First-principles data

BiSbTe3 (space group P2/m, no. 10), Ag incorporated on the Bi sublattice (AgBi), ordered alloy by HSE06 hybrid DFT -> r_min(Ag–Te), charge state q = -2 2.76 Å, off-center displacement of Ag (charge state -2) 0.89 Å